Calculated properties

[r2SCAN+rVV10] Pm-3m LaSn₃ (100)/Cmcm MgTi₂O₅ (001) (remark: this method failed a lab check: work of separation): W_sep = 1.31 J m⁻²